DFT results

InScO3 (space group No. 161); SevenNet-0 (machine-learned potential); lowest optical phonon frequency at Γ (imaginary shown as negative): 128.1 cm⁻¹
Sr2BiTaO6 (space group No. 148); DFT-PBEsol; lowest optical phonon frequency at Γ (imaginary shown as negative): 46.81 cm⁻¹; one-third of the trace of the high-frequency dielectric tensor: 5.533; direction-averaged n(0): 2.352; Δn (ne − no): -0.040
ZrCl, two-dimensional crystal; DFT (LDA); lowest optical phonon frequency at Γ (imaginary shown as negative): 78.83 cm⁻¹
gray Se; DFT-r2SCAN; lowest optical phonon frequency at Γ (imaginary shown as negative): 92.81 cm⁻¹
CdS (space group P63mc), on the lattice of CdSe; SevenNet-l3i5 (machine-learned potential); lowest optical phonon frequency at Γ (imaginary shown as negative): 48.84 cm⁻¹
ordered Mg0.75Cd0.25F2 (space group No. 47), constrained to the Mg3ZnF8 lattice; SevenNet-l3i5+D3(BJ) (machine-learned potential); lowest optical phonon frequency at Γ (imaginary shown as negative): -107.4 cm⁻¹
SrCd3F8 (space group No. 221); DFT-PBEsol; lowest optical phonon frequency at Γ (imaginary shown as negative): 50.61 cm⁻¹; one-third of the trace of the high-frequency dielectric tensor: 2.706; direction-averaged n(0): 1.645; Δn (ne − no): 0.000
NiTi2 (space group No. 225), constrained to the NiCu2 lattice; DFT-PBEsol; lowest optical phonon frequency at Γ (imaginary shown as negative): 317.7 cm⁻¹
BaCaTi2O6 (space group No. 99); MACE-MPA-0+D3(BJ) (machine-learned potential); lowest optical phonon frequency at Γ (imaginary shown as negative): 66.22 cm⁻¹
YGaAlN3 (space group No. 156); PET-OMat-S (machine-learned potential); lowest optical phonon frequency at Γ (imaginary shown as negative): 54.24 cm⁻¹
NbSn3S8 (space group No. 166); DFT-PBE; lowest optical phonon frequency at Γ (imaginary shown as negative): -61.13 cm⁻¹
Ba3TaZr2O9 (space group No. 123); MACE-MPA-0 (machine-learned potential); lowest optical phonon frequency at Γ (imaginary shown as negative): 65.56 cm⁻¹
MgBeO2 (space group No. 156), +0.5% [1-100] uniaxial strain; DFT-PBEsol; lowest optical phonon frequency at Γ (imaginary shown as negative): 218.5 cm⁻¹; one-third of the trace of the high-frequency dielectric tensor: 3.128; direction-averaged n(0): 1.768
cubic SrF2 (space group No. 225); PET-OMat-S (machine-learned potential); lowest optical phonon frequency at Γ (imaginary shown as negative): 199.3 cm⁻¹
In2AlSb3 (space group No. 156); DFT-r2SCAN; lowest optical phonon frequency at Γ (imaginary shown as negative): 24.89 cm⁻¹
MoS2, two-dimensional crystal, biaxially strained in plane by +4%; REBO (force field); lowest optical phonon frequency at Γ (imaginary shown as negative): 277.8 cm⁻¹
MgCdZnO3 (space group No. 8), shear strain of +1.5% between the [010] and [001] directions; SevenNet-l3i5 (machine-learned potential); lowest optical phonon frequency at Γ (imaginary shown as negative): 88.27 cm⁻¹
SnSO4 (space group No. 62); rVV10; lowest optical phonon frequency at Γ (imaginary shown as negative): 21.28 cm⁻¹
ScTaAlAs (space group No. 59); PET-OMAD-S (machine-learned potential); lowest optical phonon frequency at Γ (imaginary shown as negative): -70.58 cm⁻¹
GaAlNP (space group No. 25); PET-OMat-S (machine-learned potential); lowest optical phonon frequency at Γ (imaginary shown as negative): 150.7 cm⁻¹
PbBi2Te4, two-dimensional crystal; DFT (LDA); lowest optical phonon frequency at Γ (imaginary shown as negative): 28.48 cm⁻¹
ordered GaP0.5As0.5 (space group No. 6); GFN1-xTB (tight binding); lowest optical phonon frequency at Γ (imaginary shown as negative): 50.24 cm⁻¹
PdNiSi4 (space group R-3m); MACE-MPA-0 (machine-learned potential); lowest optical phonon frequency at Γ (imaginary shown as negative): -30.18 cm⁻¹
B4P2AsSb (space group Pmm2), -1% uniaxial strain along [001]; DFT-r2SCAN; lowest optical phonon frequency at Γ (imaginary shown as negative): 143.0 cm⁻¹